1. step HCOOH* → CHOH* + O* on p-cymene-precovered Ru(0001) (0.6 p-cymene/nm²), 1.59 nm² cell, cymene: p-cymene: rev-vdW-DF2 (remark: this method missed its lab check on clean surfaces' barriers; any barrier to entering the layer is left out) transition-state energy referenced to the vapor-phase reactant -0.29 eV
2. dissociation of adsorbed HCOOH into adsorbed COOH and H on N(CH3)2-precovered Mo(321) (3.6 N(CH3)2 per nm²), supercell area of 1.11 nm²: optB88-vdW//rev-vdW-DF2 (remark: the same calculation in rev-vdW-DF2 missed its lab check on clean surfaces' barriers; any barrier to entering the layer is left out) transition-state energy referenced to the vapor-phase reactant -1.26 eV